Mg2GeO4 (Imma) (at 600 K) was studied in r2SCAN meta-GGA, where its phonon thermal conductivity equals 9.3 W/m·K, its κ_lat without phonon-isotope scattering equals 9.3 W/m·K, its polycrystalline lattice thermal conductivity (100 nm grain size) equals 6.4 W/m·K, its lattice thermal diffusivity equals 2.5 mm²/s, its volumetric heat capacity at constant volume equals 3.65 MJ/(m³ K) and its anharmonic phonon line width in % of frequency (heat-capacity-weighted average) equals 2.9.